{"compound": "Li₂HCl", "space_group": "P4/mmm, tetragonal", "method": "DFT-PBE", "remark": "doubtful: the cell and its end members may not have kept one structure", "energy of mixing from LiCl and LiH in the Fm-3m structure [meV/atom]": 125.0}